Simulation summary

1. S6 Sn5 (C2/m, #12): derived from G0W0@HSE06 G0W0 correction to the HSE06 band gap 0.35 eV
2. InGeSe3 (P-31m): derived from G0W0@HSE06 G0W0 correction to the HSE06 band gap 0.33 eV
3. Ca4N2S (Pnma), start: HSE06: derived from G0W0@HSE06 G0W0 correction to the HSE06 band gap 0.45 eV
4. MgCN2 (R-3m): derived from G0W0@HSE06 G0W0 correction to the HSE06 band gap 1.88 eV
5. Al1 Nb3 O9 (C2/c, #15): derived from G0W0@HSE06 G0W0 correction to the HSE06 band gap 1.26 eV
6. MgHgSe2 (I-42d): derived from G0W0@HSE06 G0W0 correction to the HSE06 band gap 0.52 eV
7. Al2 Ga1 N3 (Cm, #8): derived from G0W0@HSE06 G0W0 correction to the HSE06 band gap 0.86 eV